Simulation summary

monoclinic Cu2AgC3N3S3 [Cm, no. 8] | LDA (remark: doubtful: it includes the strain energy of another functional's geometry) | energy of mixing from CuCNS and AgCNS in the R3m structure: 2.637 meV/atom